Computed values

[r2SCAN] Nb2Ga2GeSi [Pmma], (001) slab: surface energy γ = 1.14 J m-2
[r2SCAN] Ni26RuPt50Zn [P3], (0001) slab: surface energy γ = 1.14 J m-2
[r2SCAN] Ta15C13 [C2/m], (133) slab: surface energy γ = 1.88 J m-2
[r2SCAN] HfTaSi [P-62m], (20-21) slab: surface energy γ = 2.36 J m-2
[r2SCAN] scandium orthoborate [C2/c], (30-1) slab: surface energy γ = 0.82 J m-2
[r2SCAN] Zn2GeSiAs4 [I-4], (100) slab: surface energy γ = 0.84 J m-2
[r2SCAN] BaSrLuH7 [C2/c], (10-1) slab: surface energy γ = 0.39 J m-2
[r2SCAN] Na15LiRh8F48 [P3], (0001) surface: surface energy γ = 0.27 J m-2
[r2SCAN+rVV10] CsCl-type LaTl, (221) slab: surface energy γ = 0.99 J m-2
[r2SCAN] Co2ScO2(BO3) [Pbam], (001) slab: surface energy γ = 1.12 J m-2
[r2SCAN] KWO3 [Cmcm], (010) slab: surface energy γ = 0.22 J m-2
[r2SCAN] Ba3Al12S20 [Pm], (001) slab: surface energy γ = 0.58 J m-2